Q: What does TPSS give for C-site N (site 1 of 5) in SnC (tin carbide) (space group P3m1, No. 156) (6.67% N doping) (remark: doubtful: the moment doesn't fit the electron count, so bands are partly filled on this k-mesh)?
A: The calculated highest occupied to lowest unoccupied eigenvalue gap is 0.000 eV.

Q: What does HSE06 hybrid DFT give for a neutral missing K atom in K2MnV2O7 (space group P-42_1m, No. 113) (24 atoms per supercell)?
A: The calculated highest occupied to lowest unoccupied eigenvalue gap is 1.666 eV, the net magnetic moment of the simulation cell (spin only) is 9 μB and the largest on-site spin moment is 4.407 μB.

Task: estimate the vdW-DF-cx result for Sb substituting for Ge in Ca3GeO (space group Imma) (1 in 6).
Answer: calculated highest occupied to lowest unoccupied eigenvalue gap 0.000 eV

Task: estimate the DFT-LDA result for N at a substitutional site in hexagonal-diamond germanium (25% N doping, -2% biaxial strain in the (0001) plane).
Answer: calculated highest occupied to lowest unoccupied eigenvalue gap 0.000 eV

Q: What does PBE+D3(BJ) give for a neutral missing C atom (4-fold site) in Ga4C3 (space group R-3m, No. 166) (28 atoms per supercell)?
A: The calculated highest occupied to lowest unoccupied eigenvalue gap is 0.069 eV.

Task: estimate the DFT (PBEsol) result for Si-site B (site 1 of 2) in SnSi2Ge3 (space group Pmn2_1, No. 31) (1 in every 8 substituted).
Answer: calculated highest occupied to lowest unoccupied eigenvalue gap 0.000 eV

Task: estimate the DFT-LDA result for As-site Si (6-fold site) in NbAs2 (niobium diarsenide) (space group C2/m, No. 12) (4.17% Si doping).
Answer: calculated highest occupied to lowest unoccupied eigenvalue gap 0.000 eV

Q: What does DFT (PBE) give for Zn-site Ni (site 1 of 3) in CdZn5O6 (space group Pmm2, No. 25) (1 in every 10 substituted)?
A: The calculated highest occupied to lowest unoccupied eigenvalue gap is 0.000 eV.

Task: estimate the DFT (PBE) result for Si-site Al (next to 4 Ge) in SiGe (space group Amm2, No. 38) (biaxially strained by -1.2% in the (100) plane ({110} in cubic notation), 25% replaced by aluminum).
Answer: calculated highest occupied to lowest unoccupied eigenvalue gap 0.000 eV

Task: estimate the PBE+D3(BJ) result for Sb2Se2Te (space group R3m, No. 160) (with +3% equibiaxial strain applied parallel to (0001)).
Answer: calculated highest occupied to lowest unoccupied eigenvalue gap 0.176 eV

Q: What does r2SCAN meta-GGA give for a neutral Se vacancy in CrSe2 (space group P63/mmc) (under +1% of biaxial strain in the (0001) plane, 24-atom cell)?
A: The calculated highest occupied to lowest unoccupied eigenvalue gap is 0.000 eV.

Task: estimate the PBE+D3(BJ) result for neutral H in an interstitial position in Ga4TeSe3 (space group P3m1, No. 156) (32 atoms per supercell).
Answer: calculated highest occupied to lowest unoccupied eigenvalue gap 0.000 eV